Simulation summary

crystal & space group & case & functional & remark & result \\
\hline
the gas-phase dissociative electron attachment e⁻ + MnCp(CO)(PH3) → MnCp(CO)⁻ + PH3 & - & - & ωB97M-V//ωB97X-D3(BJ) & not checked against measurements; a ground state's spin is unsure; spin-contaminated & E_th (thermochemical, 0 K) 0.08 eV \\
monoclinic HfO2 & P21/c & Li_i-Y_Hf complex, charge +1, spin 1/2, about C1 symmetry, nucleus: O with 2 Hf at 2.01 to 2.09 Å and 1 Y at 2.16 Å, 2.9 Å from the atom with the most spin & PBEsol on HSE06 geometries & a lower, rearranged state exists & ¹⁷O isotropic hyperfine coupling constant -3.54 MHz; ¹⁷O dipolar hyperfine coupling T (A∥ = a_iso + 2T) -7.38 MHz; ¹⁷O quadrupolar coupling constant C_Q 1.54 MHz; local spin population from Voronoi analysis 0.047 electrons \\
otherwise bare InSb(110) & - & reaction H* + H* → H2(g) (recombinative desorption) at two top atoms that face each other across a trough (In-H and Sb-H), 1.80 nm² slab cell & transition-state theory on rev-vdW-DF2//r2SCAN+rVV10 & r2SCAN+rVV10 missed its lab check on barriers & log10 of the rate coefficient for crossing the barrier, in s⁻¹, at 300 °C 9.2; log10 of the rate coefficient for crossing the barrier, in s⁻¹, at 400 °C 9.7; log10 of the rate coefficient for crossing the barrier, in s⁻¹, at 500 °C 10.1 \\
α-In2Se3-structured AlInSe2Te monolayer ordered Se-Al-Te-In-Se from its bottom face & - & polar start, lower cation fourfold and upper cation sixfold coordinated, relaxed & DFT (LDA) & not checked against measurements; the polar form is unstable; another form is lower than the polar one & cell parameter a 3.947 Å \\
amorphous Al2O3 on bixbyite In2O3(001) & - & O atom (bonded to 3 Al at 1.82 to 1.97 Å; 3.2 Å from the defect's centre; 2.3 Å into the amorphous Al2O3 from the interface) at an O vacancy with added Cl (charge +1; 2.1 Å into the amorphous Al2O3 from the interface) in a stack & r2SCAN ΔSCF on HSE06 geometries & atoms' shifts narrowly missed their lab check; one small model of the interface; includes a wider rearrangement of the stack; includes this model's interface dipole & core-level O 1s binding-energy shift (relative to the mean line inside the bixbyite In2O3 without the defect) 1.12 eV \\
SiH3N(CH3)2(ads) → N(CH3)2(ads) + SiH3(ads) on NiSi2(111) (Si termination, Cl precoverage 8.7 nm⁻²) & - & simulation cell of 1.15 nm² in the surface plane & harmonic transition-state theory on RPBE//rev-vdW-DF2 & the surface itself rearranges; may be too fast, as any rise to the separated fragments isn't counted & decadic logarithm of the reactive sticking coefficient at 300 °C in the absence of blocking by the layer -49.2 \\
a-SiO2 terminated by OH at an areal density of 4.1 nm⁻² & - & band of the antisymmetric deformation of CH3 bonded to C (mixed with the scissor of CH2 bonded to two C; 2 modes per cell) at the reacting site before the step O-H* + O-Si(nPr)Cl2* → (O)2Si(nPr)Cl* + HCl (earlier: Si(nPr)Cl3 binds at O-H and loses Cl as HCl), lateral cell size 1.5 nm² & r2SCAN+rVV10 & such values missed their lab check in r2SCAN+rVV10; one small patch, and a learned potential made the glass & minimum harmonic wavenumber among the band's modes 1481 1/cm; harmonic vibrational frequency of the band's highest mode 1490 1/cm \\
HfO2 + 3.12 at.% Be (cation basis), orthorhombic Pbca, antipolar, with 1.56% of O sites empty to balance the dopant charge & - & lattice-matched to the polar phase's (001) plane under -2% biaxial strain, own minimum-energy orientation, cation disorder from a single Hf31BeO63 SQS & DFT-r2SCAN & not checked against measurements & energy relative to the polar orthorhombic Pca2_1 film -31.5 meV per formula unit \\
aqueous conversion of [Zr(C2H3O2)(OH)2(H2O)5]⁺ (dodecahedral, singlet, ligand bound by 1 carboxyl O) to [Zr(C2H3O2)(OH)2(H2O)4]⁺ (dodecahedral, singlet, ligand bound by 2 carboxyl O) & - & balanced by liquid water; ligand, in any protonation state: acetate & ωB97M-V/SMD//B3LYP-D4 with no outer waters & not checked against measurements & standard Gibbs free energy change at 25 °C -17.6 kJ/mol \\
CH2 adsorbed on C6H6-precovered Mo(110) with 1.7 C6H6 per nm² & - & simulation cell of 1.75 nm² in the surface plane & optB88-vdW//rev-vdW-DF2 & the same calculation in rev-vdW-DF2 missed its lab check on clean surfaces & formation energy ΔE_f with respect to gaseous CH4 and H2 0.26 eV \\
Al(C2H5)2Cp adsorbed on Al-terminated Ni2Al3(10-11) & - & - & rev-vdW-DF2 & this method missed its lab check; an adsorbate's ring lies on the surface, and has nearly left its metal; some starts fell apart, so it may be short-lived & formation energy (against Al(C2H5)2Cp(g)) -2.05 eV; reaction energy of formation from solid aluminum, gaseous CH4 and gaseous H2 6.58 eV \\
MgZnO2 & Pmc21 & Pd on Zn's site, an ordered alloy & DD-RSH-CAM & - & nearest-neighbor Pd-O distance (charge state -1) 2.17 Å; displacement of Pd from the lattice site in charge state -1 0.36 Å \\
amorphous In-Ga-Zn oxide (In:Ga:Zn = 1:4:1) & - & O atom (bonded to 1 In and 2 Ga; 3.93 Å from the defect) at an O vacancy (charge 0; the missing O was bonded to 1 In and 2 Ga; nearest metals Ga at 1.8 Å, In at 1.8 Å, Ga at 2.6 Å, Ga at 3.3 Å and Ga at 3.3 Å) & DFT-r2SCAN & such values missed their lab check; a learned potential made the glass & C_Q(¹⁷O) 6.15 MHz; quadrupolar asymmetry 0.30 \\
wet-chemical oxidation of the Si-C bond in a SiOCH low-k dielectric (Si(OSiH3)(OH)2-CH3 cluster) by aqueous H2O2 & - & 1 M etchant, +3 explicit H2O, multi-step oxidation & ωB97M-V/SMD//B3LYP-D4 & this method missed its lab check & electronic energy change on forming the reactant complex from the isolated reactants -45.1 kJ/mol; electronic energy of TS1 (Si–O bond formation and 2 H transfers) relative to the separated reactants 42.3 kJ/mol; ΔE_elec of the intermediate (adduct) vs. separated reactants 29.9 kJ/mol; electronic energy of the post-reactive complex measured from the reactants at infinite separation -379.3 kJ/mol \\
amorphous In-Ga-Zn oxide (In:Ga:Zn = 2:1:2) & - & O atom (bonded to 2 In, 1 Ga and 1 Zn; to 1 In, 1 Ga and 1 Zn without the defect; 2.75 Å from the defect) at interstitial H (charge -1; as H on metal; nearest metals In at 1.8 Å, In at 2.0 Å, Zn at 2.4 Å, Zn at 2.7 Å and In at 3.2 Å) & LAK on r2SCAN geometries & such values missed their lab check; a learned potential made the glass; usually not the lowest form at this charge & C_Q(¹⁷O) 1.87 MHz \\
sinoite (Si2N2O) & - & P_Si-P_Si complex, charge -1, spin 1/2, about C1 symmetry, nucleus: P with 3 N at 1.53 to 1.69 Å and 1 O at 1.59 Å, part of the defect, 4.84 Å from the atom with the most spin & PBEsol on HSE06 geometries & this charge is never the stable one & local spin population from Voronoi analysis 0.000 electrons \\
clean β-Ga2O3(010) slab & - & ordered monolayer of the sulfonic acid C6H6O3S (R-SO3H → RSO3* + H*, R = phenyl, H* on a surface anion), coverage 2.91 molecules nm⁻², 2 per surface cell & rev-vdW-DF2 & this kind of calculation missed its lab check & monolayer height, measured from the uncoated surface's highest atom to the molecules' highest atom with H omitted 5.1 Å \\
InGaZnO4 (amorphous, 6.9 surface OH per nm²) & - & surface Zn atom (bonded to 4 O; 2.5 Å below the adsorbate-free surface's top heavy atom) beside the adsorbed product of the step O-In(acac)2* + H2O → O-In(OH)(acac)* + Hacac (earlier: In(acac)3 binds at O-H and loses acac as Hacac), coverage = 0.86/nm2 & r2SCAN ΔSCF on r2SCAN+rVV10 geometries & its lab check passed, but had no case like this; one small patch, and a learned potential made the glass; the surface is metastable, as it has a lower form; the product may have lower forms & Zn 2p3/2 binding energy shift relative to the substrate peak 0.02 eV; initial-state contribution to the substrate-referenced zinc 2p3/2 binding-energy shift -0.16 eV; relaxation contribution to the Zn 2p3/2 chemical shift with respect to the substrate peak 0.18 eV \\
amorphous mixed oxide of indium, gallium and zinc in the atomic proportions 4:1:1 & - & O atom (bonded to 4 In; 3.57 Å from the defect) at an O vacancy (charge 0; the missing O was bonded to 3 In; nearest metals In at 1.5 Å, In at 2.3 Å, In at 2.8 Å, In at 3.8 Å and In at 3.9 Å) & DFT-r2SCAN & such values missed their lab check; a learned potential made the glass; includes a lasting rearrangement of the glass & C_Q(¹⁷O) -1.52 MHz; quadrupolar asymmetry 0.35 \\
Rh(acac)(CO)2* → Rh(CO)2* + acac* on Rh(211) with 7.9 O per nm² preadsorbed & - & 1.78 nm² cell, acac: acetylacetonate & rev-vdW-DF2 & this method missed its lab check on clean surfaces' barriers; the surface itself rearranges; DFT didn't follow the whole path; it binds differently on the clean surface & ΔE_TS relative to the clean surface (gas-phase reference for both) 2.96 eV \\
Hf-O bond breaking in the cluster Hf(OH)3-OY(OH)2(H2O), modelling doped or mixed HfO2, by HF together with H3O⁺ in aqueous solution & - & 3 additional explicit water molecules, 1 M preassociated etchant, incoming ligand binds to the metal first & r2SCAN-D4/SMD//B3LYP-D4 & this method missed its lab check; in ωB97M-V/SMD it lies below a neighboring minimum, so is no barrier from that side; includes the metal's uptake of water; the metal may hold too few waters; forms with a further bridge, which can be much lower, were left out & free energy of the hydrogen-transfer transition state TS2 with respect to the isolated reactants at 25 °C -185.2 kJ/mol; ΔG(TS3, Hf–O cleavage) vs. separated reactants at 25 °C -183.1 kJ/mol \\
Si & Fd-3m & Ag on Si's site at the Frank partial of interstitial type, Burgers vector 1/3⟨111⟩, line along ⟨110⟩, fault plane (111), core structure: 5/7 ring, with every atom fourfold, one defect per 15.4 Å of line & HSE06 on r2SCAN geometries & the same calculation in r2SCAN missed its lab check & defect–dislocation binding energy at E_F = E_V + 0.19 eV, positive for attraction 2.02 eV; defect–dislocation binding energy at E_F = E_V + 0.8 eV, positive for attraction 2.61 eV \\
reaction Ti(N(CH3)2)2Cl2(g) + 2 Al(CH3)3(g) + 3/2 H2(g) → TiAl(s) + Al(CH3)Cl2(g) + 2 CH3NCH2(g) + 5 CH4(g) & - & - & optB88-vdW//rev-vdW-DF2 & this method missed its lab check, putting depositions too far uphill & ΔE_rxn (electronic) 0.10 eV; ΔG_rxn (200 °C, each gas at 1 bar) -1.63 eV; ΔG_rxn (300 °C, each gas at 1 bar) -2.00 eV; ΔG_rxn (400 °C, each gas at 1 bar) -2.36 eV \\
reaction H2* + I* → HI* + H* on Sc/Si-terminated ScSi(010) (axes c < a < b) & - & - & harmonic transition-state theory on rev-vdW-DF2 & this method missed its lab check on barriers & log10 of the forward reaction rate per site in s⁻¹ at unit coverages and 200 °C -8.0; log10 of the forward reaction rate per site in s⁻¹ at unit coverages and 300 °C -4.6; log10 of the forward reaction rate per site in s⁻¹ at unit coverages and 400 °C -2.3; log10 of the backward rate constant in site⁻¹ s⁻¹ at 300 °C and unit coverages 12.1 \\